First-principles data

With PBE, we obtain for C5HfNb2Ta2(010) (No. 8) (6.7 Å slab) a density of states within about 0.2 eV of the Fermi energy of 0.301 states/eV per atom.
With PBE, we obtain for B4FeMg(11-20) (No. 191) (4.5 Å slab) a density of states within about 0.2 eV of the Fermi energy of 0.390 states/eV per atom, a spin polarisation near the Fermi level of 12.13 % and a largest atomic spin magnetic moment of 0.491 Bohr magnetons.
Calculations on Ge2Th(100) (No. 65) (4.0 Å slab) with r2SCAN+D3(BJ)-ATM yield a density of states within about 0.2 eV of the Fermi energy of 0.947 states/eV per atom.
With r2SCAN, we obtain for the (0001) surface of Mn3Sn (P63/mmc) (8.5 Å film) a density of states within about 0.2 eV of the Fermi energy of 0.874 states/eV per atom, a spin polarisation near the Fermi level of -43.07 % and a largest atomic spin magnetic moment of 3.613 Bohr magnetons.
Calculations on PtSeTe(11-20) (No. 156) (9.8 Å slab) with PBEsol yield a density of states within about 0.2 eV of the Fermi energy of 0.313 states/eV per atom.
Calculations on the (111) surface of Ru3Pt (Pm-3m) (8.8 Å film) with PBEsol yield a density of states within about 0.2 eV of the Fermi energy of 1.323 states/eV per atom.
With LDA, we obtain for CoMoTi(010) (No. 46) (5.8 Å slab) a density of states within about 0.2 eV of the Fermi energy of 1.541 states/eV per atom.
Calculations on AgAl3Cu4Pt2(010) (No. 8) (8.4 Å slab) with PBEsol yield a density of states within about 0.2 eV of the Fermi energy of 0.380 states/eV per atom.